Computed values

Compound & Symmetry & Method & D(E$_F$) [per eV per atom] \\
\hline
Mg$_2$Pd$_5$Al & Pbam, no. 55 & r2SCAN & 0.20 \\
RhGaAl & I4mm, no. 107 & r2SCAN & 0.28 \\
Hf$_6$VBi$_2$ & P$\bar{6}$2m, no. 189 & r2SCAN & 0.51 \\
Sr$_3$YCo$_2$O$_8$ & Pm, no. 6 & r²SCAN+U & 0.056 \\
WCr7 & R-3m & r2SCAN & 0.14 \\
Sc$_3$CSe$_2$ & Immm, no. 71 & r2SCAN & 0.34 \\
Sr$_3$GaO & Pm$\bar{3}$m, no. 221 & r²SCAN+rVV10 & 0.43 \\
K2Mo3As3 & P-6m2 & r²SCAN+rVV10 & 0.35 \\
TaMo$_3$Fe$_8$ & P3m1, no. 156 & r2SCAN & 0.58 \\
Mg2Co2Ga & P4/mbm & r2SCAN & 0.043 \\
TaRuIrPt & Pmmm & r2SCAN & 0.36 \\
Y$_6$TiBi$_2$ & P$\bar{6}$2m, no. 189 & r²SCAN+rVV10 & 0.72 \\
RbCe2Br8 & P-1 & r²SCAN+U & 0.85 \\
Ag$_4$Zn$_2$Al & Cmmm, no. 65 & r2SCAN & 0.30 \\
MnRuPt$_6$ & C2/m, no. 12 & r2SCAN & 1.00 \\
Zr$_4$NiPd & Cmmm, no. 65 & r2SCAN & 0.69 \\